## IrNi3GeSi3 (Pm)
DFT-PBEsol results
near-Fermi-level density of states (DOS, window half-width ≈ 0.2 eV): 0.276 states/eV per atom

## Mn6InSb (P-6m2), ferromagnetic
DFT-PBE results
near-Fermi-level density of states (DOS, window half-width ≈ 0.2 eV): 0.898 states/eV per atom
spin polarization P close to the Fermi level: -1.37 %
largest local magnetic moment (spin contribution): 1.768 μ_B